Simulation summary

1. amorphous Al2O3 with 7.2 F atoms/nm², C atom (bonded to 3 H and Al; one of 2 alike) of intact adsorbed AlMe3, coverage 0.90 per nm²: r2SCAN+rVV10 (remark: one small patch, and a learned potential made the glass; the surface is metastable, as it has a lower form; partly dissociated, with a bond stretched by over 18%; at best metastable, as a reacted form is lower; a bond of the surface opens) bond length C-H 1.09 Å, bond length C-Al 1.93 Å, height above the adsorbate-free surface's top heavy atom 1.6 Å
2. monoclinic InGaZnO4 (IGZO) (P2/m), S substituting for O (S_{O}), Ga and Zn ordered in rows, charge +1, spin 1/2, on the O site with 2 Ga and 2 Zn at a mean 2.03 Å, about Cs symmetry, nucleus: In with 6 O at 2.12 to 2.26 Å, 3.38 Å from the atom with the most spin: HSE06 (remark: this charge is never the stable one) quadrupole coupling eQVzz/h of ¹¹⁵In 168 MHz, field-gradient asymmetry η 0.86, net spin on the atom (in its Voronoi cell) -0.002 electrons, net s spin on the atom (in its PAW sphere) -0.001 electrons, net p spin on the atom (in its PAW sphere) -0.002 electrons
3. zinc-blende SiC (3C, F-43m) containing 4.5×10²⁰ Sb atoms/cm³ in place of 0.926% of the C atoms, periodic array of neutral dopants, at the undoped r2SCAN lattice, no spin-orbit coupling: TASK on r2SCAN geometries (remark: the same calculation in HSE06 missed its lab check) Fermi level above the valence band edge 2.028 eV, optical effective mass of the electrons 0.307 m_e, unscreened plasma energy 1.42 eV
4. bare Mo(110), reaction Mo(NMe2)4 → C8H23MoN4* + H* (by C-H scission; Mo(NMe2)4 = tetrakis(dimethylamido)molybdenum) at a full inhibitor layer of bis(dimethylamino)dimethylsilane (bound by SiMe2(NMe2)2 → SiC6H17N2* + ½ H2; 2.0 per nm²), 1.54 nm² cell: optB88-vdW//r2SCAN+rVV10 (remark: not checked against measurements; a product has no bond to the surface, and might desorb; the inhibitors move aside, over an unknown barrier) reaction energy (from the separated reactants to the adsorbed products) -0.11 eV
5. transition state in the aqueous oxidation of the Ge-H bond of GeH(GeH3)2-H (a cluster model of germanium) by H2O2, no further explicit waters, etchant at 1 mol/L, one-step oxidation; at this point: Ge-O forms, H-O forms, Ge-H breaks, O-O breaks and H transfer: B3LYP-D4/C-PCM (remark: a closed shell was kept, though an open one is lower) Ge-H distance (bond to the leaving group) 1.683 Å, magnitude of the imaginary frequency 869 cm-1, Ge-O distance (forming bond) 2.968 Å, angle between the forming bond and the bond to the leaving group 7 degrees
6. pristine TiN(100), reaction [C6H5N]H* + Hf(NMe2)4 → [C6H5N]Hf(NMe2)3* + HNMe2 (Hf(NMe2)4 = tetrakis(dimethylamido)hafnium) at a full inhibitor layer of aniline (bound by aniline → C6H6N* + ½ H2; 4.5 per nm²), less one molecule per cell,, 1.78 nm² cell: r2SCAN+rVV10 (remark: not checked against measurements) reaction energy (from the separated reactants to the adsorbed products) 0.62 eV, reaction energy (from the separated reactants to the separated products) 1.27 eV
7. β-silicon nitride, Ga substituting for Si (Ga_{Si}), charge 0, spin 1/2, about Cs symmetry, nucleus: Si with 4 N at 1.69 to 1.75 Å, 4.45 Å from the atom with the most spin, mean of 2 alike: DD-PBE0 on HSE06 geometries (remark: the isotropic part lacks core polarization) isotropic ²⁹Si hyperfine coupling a 1.26 MHz, axial ²⁹Si hyperfine coupling b (A∥ = a + 2b) -0.13 MHz
8. oxygen vacancy (V_O) close to the interface between amorphous Al2O3 and amorphous InGa3Zn2O8, 1.2 Å into the amorphous Al2O3 from interface 1, at a site bonded to 2 Al + 1 Ga: HISS (remark: one site in one model; shallow levels aren't counted; a nearby site is lower; a lower state of another sort isn't counted; includes a wider rearrangement of the stack; a lower structure may be missing) stable charge with the Fermi level at the VBM of amorphous InGa3Zn2O8 2 e, stable charge with the Fermi level at the CBM of amorphous InGa3Zn2O8 0.00 e
9. Lu2Cu2In (P4/mbm), r2SCAN structure: r2SCAN+SOC + Boltzmann transport with a constant mean free path (remark: the same calculation in r2SCAN missed its lab check; so anisotropic that a polycrystal's value can lie far from the mean) apparent carrier density from the size of the mean Hall coefficient at 295 K 3.67 ×10²² cm⁻³, Hall mobility at 295 K per nm of mean free path 1.34 cm²/(V s)
10. gas-phase dissociative ionization e⁻ + GaCl2(NMe2) → GaCl2 + NMe2⁺ + 2 e⁻: PBE0-D3(BJ)//ωB97X-D3(BJ) (remark: not checked against measurements; a ground state's spin is unsure; the ion is taken intact, though it has a lower isomer) thermochemical threshold energy at 0 K 11.69 eV
11. SiMe2(NMe2)2 adsorbed on bare monoclinic HfO2(-111), coverage 0.76 per nm², reacted: split into SiC4H12N (on Hf and O) and C2H6N (on Hf), 1 Si-N bond opened: rev-vdW-DF2//r2SCAN+rVV10 (remark: not checked against measurements; other products may be lower) reactive adsorption energy from the gas (negative if exothermic) -2.27 eV
12. aqueous-phase deprotonation [In(NH3)(H2O)5]³⁺ → [In(NH3)(OH)(H2O)4]²⁺ + H⁺: r2SCAN-D4/SMD//B3LYP-D4 with 12 explicit outer waters (remark: the same calculation in ωB97M-V/SMD missed its lab check; the method's mean absolute error on like measurements is 2.6 log units) pKa at 25 °C 1.1
13. reaction AlH2(EtCp)* → AlH(EtCp)* + H* on Al/Ni-terminated NiAl(110): RPBE//rev-vdW-DF2 (remark: this method puts whole depositions too far uphill) reaction energy (each species adsorbed separately) -0.04 eV
14. clean Si(001)-2×1, neutral Ga atom on Si's site, 2.36 nm² cell: r2SCAN+rVV10 mean length of the Ga atom's bonds to the host (in the top atomic layer) 2.38 Å, mean length of the Ga atom's bonds to the host (in the second atomic layer) 2.41 Å, mean length of the Ga atom's bonds to the host (in the third atomic layer (between the dimer rows)) 2.40 Å, mean length of the Ga atom's bonds to the host (in the third atomic layer (under a dimer row)) 2.56 Å, mean length of the Ga atom's bonds to the host (in the fourth atomic layer (between the dimer rows)) 2.40 Å, mean length of the Ga atom's bonds to the host (in the sixth atomic layer) 2.38 Å
15. Ag adatom on free-standing 1L 1H-TaS2 with one V_Ta point defect: rev-vdW-DF2 (remark: not checked against measurements; leaving the opening costs more) barrier to pass through the sheet from its deepest site 0.99 eV
16. gaseous Rh(CO)(PF3), name: carbonyl(trifluorophosphine)rhodium: ωB97M-V//ωB97X-D3(BJ) (remark: spin-contaminated) change in the cation's energy on relaxing from the neutral's geometry -0.58 eV
17. interstitial H near the interface of Si3N4 on Si(001), 0.5 Å into the Si from interface 1, bonded to 1 N at charge +1, bonded to 1 Si at charge -1: TASK (remark: one site in one model; the H stays a proton, with its electrons on the stack's own atoms; its depth differs with its charge; the same calculation in HSE06 missed its lab check) effective correlation energy U (charge 0) -0.79 eV
18. AlI2 adsorbed on Al-terminated γ-TiAl(110): rev-vdW-DF2 shortest bond from adsorbate Al to surface Ti 2.58 Å, shortest bond from adsorbate Al to surface Al 2.85 Å, shortest bond from adsorbate I to surface Al 2.96 Å, Al-I bond length within the adsorbate 2.67 Å
19. CH3CH(CH3)NCHCH adsorbed on NiSi(111) exposing both Ni and Si atoms: rev-vdW-DF2 shortest bond from adsorbate C to surface Si 1.96 Å, shortest bond from adsorbate N to surface Si 1.83 Å, longest C-C bond length within the adsorbate 1.53 Å, longest C-N bond length within the adsorbate 1.50 Å
20. removal of one bromine atom from an isolated NiClBr molecule to leave NiCl: PBE0-D3(BJ)//ωB97X-D3(BJ) (remark: not checked against measurements) bond dissociation energy at 0 K 3.37 eV
21. Zn dopant at the coincident-lattice interphase boundary between Cu(111) and body-centred cubic Ta(110), substituting for Cu 3.1 Å from the interface plane, one solute atom per 0.78 nm², matched at 14:10 surface cells, rotated by 10.2°, Ta strained by 3.1% and -2.7%: r²SCAN (remark: not checked against measurements; an idealized interface, with no sites tried inside the Ta) segregation energy from a substitutional site in bulk Cu (negative if bound) -0.07 eV
22. the reaction Ru(Me-amd)2(CO)2* + O* → Ru(Me-amd)(CO)2* + CH3NC(CH3)(O)NCH3* on Ru(10-11), Me-amd: N,N'-dimethylacetamidinate: RPBE//rev-vdW-DF2 (remark: this method puts whole depositions too far uphill) reaction energy (each species adsorbed separately) -0.22 eV
23. removal of one chlorine atom from an isolated SF5Cl molecule to leave SF5: PBE0-D3(BJ)//ωB97X-D3(BJ) (remark: not checked against measurements) bond dissociation energy at 0 K 2.38 eV
24. B interstitial at the Σ5 (310)/[001] symmetric tilt GB in NiSi2 (fluorite structure), most stable interstitial site, one solute atom per 0.92 nm²: r²SCAN (remark: not checked against measurements) segregation energy from an interstitial site in bulk NiSi2 (negative if bound) -3.47 eV